{"compound": "GaZr2", "space_group": "P63/mmc, no. 194", "system": "neutral V_{Ga} center, Ga-rich case, periodic cell with 36 atoms", "method": "r2SCAN meta-GGA", "defect formation energy [eV]": 3.69}
{"compound": "K2SrSnBr6", "space_group": "R3", "system": "neutral K interstitial, 30-atom cell, from the pure elements", "method": "PET-OMat-S+D3(BJ) (machine-learned potential)", "defect formation energy [eV]": -0.89}
{"compound": "Pd2RuSc3", "space_group": "P4/mmm, no. 123", "system": "neutral V_{Pd} center, vs. pure elements, 24 atoms/cell", "method": "DFT (PBEsol)", "defect formation energy [eV]": 2.25}
{"compound": "Ga7InTeSe7", "space_group": "P1, no. 1", "system": "neutral V_{Se} center (site 5 of 7), vs. pure elements, 32 atoms/cell", "method": "rev-vdW-DF2", "defect formation energy [eV]": 2.85}